compound & space group & case & functional & result \\
\hline
Al2SnS4 & P43212 & - & a learned potential, on slabs that it relaxed and DFT didn't & weighted surface energy ⟨γ⟩ from the Wulff construction (slabs optimised with an ML potential, not with DFT) 0.37 J/m^2; relative area of the predominant {hkl} family on the equilibrium crystal shape (ECS), from MLIP-optimized slabs without DFT reoptimization 36 %; Wulff shape flatness (MLIP-relaxed slabs, no DFT relaxation) 1; elongation of the equilibrium crystal shape from slabs relaxed with a machine-learned potential rather than DFT 3.1; equilibrium morphology sphericity (slabs optimised by ML potential, not by DFT) 0.82 \\
CoKO$_{2}$ & P4/nmm, no. 129 & - & a learned potential, on slabs that it relaxed and DFT didn't & weighted surface energy ⟨γ⟩ from the Wulff construction (slabs optimised with an ML potential, not with DFT) 0.51 J/m^2; relative area of the predominant {hkl} family on the equilibrium crystal shape (ECS), from MLIP-optimized slabs without DFT reoptimization 53 %; Wulff shape flatness (MLIP-relaxed slabs, no DFT relaxation) 2.4; elongation of the equilibrium crystal shape from slabs relaxed with a machine-learned potential rather than DFT 1; equilibrium morphology sphericity (slabs optimised by ML potential, not by DFT) 0.81 \\
Ba$_{2}$As & P$\bar{3}$m1, no. 164 & face: (0 0 1) & a learned potential, on slabs that it relaxed and DFT didn't & weighted surface energy ⟨γ⟩ from the Wulff construction (slabs optimised with an ML potential, not with DFT) 0.33 J/m^2; relative area of the predominant {hkl} family on the equilibrium crystal shape (ECS), from MLIP-optimized slabs without DFT reoptimization 31 %; Wulff shape flatness (MLIP-relaxed slabs, no DFT relaxation) 1.87; elongation of the equilibrium crystal shape from slabs relaxed with a machine-learned potential rather than DFT 1; equilibrium morphology sphericity (slabs optimised by ML potential, not by DFT) 0.84; area fraction of {001} facets in the Wulff shape (MLIP-relaxed slabs, no DFT relaxation) 31 % \\
RbTi10Nb5Tl2PbSn4 & C2/m & - & a learned potential, on slabs that it relaxed and DFT didn't & weighted surface energy ⟨γ⟩ from the Wulff construction (slabs optimised with an ML potential, not with DFT) 0.38 J/m^2; relative area of the predominant {hkl} family on the equilibrium crystal shape (ECS), from MLIP-optimized slabs without DFT reoptimization 83 %; Wulff shape flatness (MLIP-relaxed slabs, no DFT relaxation) 8.66; elongation of the equilibrium crystal shape from slabs relaxed with a machine-learned potential rather than DFT 1.02; equilibrium morphology sphericity (slabs optimised by ML potential, not by DFT) 0.47 \\
W5CuC4 & P-6m2 & - & a learned potential, on slabs that it relaxed and DFT didn't & weighted surface energy ⟨γ⟩ from the Wulff construction (slabs optimised with an ML potential, not with DFT) 3.11 J/m^2; relative area of the predominant {hkl} family on the equilibrium crystal shape (ECS), from MLIP-optimized slabs without DFT reoptimization 40 %; Wulff shape flatness (MLIP-relaxed slabs, no DFT relaxation) 1.5; elongation of the equilibrium crystal shape from slabs relaxed with a machine-learned potential rather than DFT 1; equilibrium morphology sphericity (slabs optimised by ML potential, not by DFT) 0.88 \\
Ti6CoSi2 & P-62m & face: (0 0 1) & a learned potential, on slabs that it relaxed and DFT didn't & weighted surface energy ⟨γ⟩ from the Wulff construction (slabs optimised with an ML potential, not with DFT) 2.40 J/m^2; relative area of the predominant {hkl} family on the equilibrium crystal shape (ECS), from MLIP-optimized slabs without DFT reoptimization 33 %; Wulff shape flatness (MLIP-relaxed slabs, no DFT relaxation) 1.06; elongation of the equilibrium crystal shape from slabs relaxed with a machine-learned potential rather than DFT 1; equilibrium morphology sphericity (slabs optimised by ML potential, not by DFT) 0.97; area fraction of {001} facets in the Wulff shape (MLIP-relaxed slabs, no DFT relaxation) 5 % \\
BiZrBa & I4/mmm, no. 139 & face: (0 0 1) & a learned potential, on slabs that it relaxed and DFT didn't & weighted surface energy ⟨γ⟩ from the Wulff construction (slabs optimised with an ML potential, not with DFT) 0.49 J/m^2; relative area of the predominant {hkl} family on the equilibrium crystal shape (ECS), from MLIP-optimized slabs without DFT reoptimization 55 %; Wulff shape flatness (MLIP-relaxed slabs, no DFT relaxation) 3; elongation of the equilibrium crystal shape from slabs relaxed with a machine-learned potential rather than DFT 1; equilibrium morphology sphericity (slabs optimised by ML potential, not by DFT) 0.77; area fraction of {001} facets in the Wulff shape (MLIP-relaxed slabs, no DFT relaxation) 55 % \\
Ru$_{8}$Ba$_{3}$O$_{24}$ & P2/m, no. 10 & - & a learned potential, on slabs that it relaxed and DFT didn't & weighted surface energy ⟨γ⟩ from the Wulff construction (slabs optimised with an ML potential, not with DFT) 0.49 J/m^2; relative area of the predominant {hkl} family on the equilibrium crystal shape (ECS), from MLIP-optimized slabs without DFT reoptimization 18 %; Wulff shape flatness (MLIP-relaxed slabs, no DFT relaxation) 1.17; elongation of the equilibrium crystal shape from slabs relaxed with a machine-learned potential rather than DFT 1.14; equilibrium morphology sphericity (slabs optimised by ML potential, not by DFT) 0.94 \\